| Compound | Case | Theory | Remark | Result |
|---|---|---|---|---|
| reconstructed amorphous SiO2 with F | one impact of a neutral 35 eV Ar atom, perpendicular incidence, target point 0.1 Å from the highest Si, line 0.89 Å from F lying 0.8 Å above the top and 0.10 Å from Si lying 0.4 Å below the top, substrate at 0 K | r2SCAN molecular dynamics | not checked against measurements; one trajectory, not a mean; a learned potential made the glass | number of the slab's bonds left broken (between the atoms that remain, after relaxing) 1; number of new bonds in the slab (between the atoms that remain, after relaxing) 2 |
| NH2- and NH-containing a-Si3N4 in a rearranged atomic configuration | one impact of a neutral 5 eV Cl atom, impacting along the normal, with in-plane distances of 1.12 Å from N (4.2 Å below the surface top) and 0.41 Å from Si (5.2 Å below the surface top), at 0 K | r2SCAN molecular dynamics | not checked against measurements; an atom too slow to escape was removed all the same; one trajectory, not a mean; a learned potential made the glass | number of the slab's bonds left broken 0.00 |
| freestanding graphene | one impact of a neutral 15 eV Ar atom, impact along the surface normal, aimed at 0.1 Å from the centre of the broadest gap between the top-lying atoms, b = 1.32 Å and b = 1.36 Å relative to two top C atoms, slab at 0 K | r2SCAN molecular dynamics | not checked against measurements; one trajectory, not a mean | number of the slab's bonds left broken 0.00 |